Simulation summary

rhombohedral InBNP (space group R3m, #160) / SevenNet-l3i5+D3(BJ) (machine-learned potential) / bulk modulus 150 GPa